Q: What does r²SCAN give for SrRh3Ga2 (P6/mmm)?
A: The volumetric mass density is 8.40 g/cm³, the cohesive energy (E_coh) is 4.67 eV/atom and the N(EF) is 0.44 per eV per atom.